| crystal | symmetry | functional | average V Bader charge [e] | average As Bader charge [e] | average N Bader charge [e] |
|---|---|---|---|---|---|
| hexagonal V2AsN | P63/mmc, No. 194 | DFT-r2SCAN | 1.35 | -0.96 | -1.74 |